Q: What does PBE give for HfWO4 (space group Pc)?
A: The average W-site bond length (5 nearest neighbors) is 2.004 Å.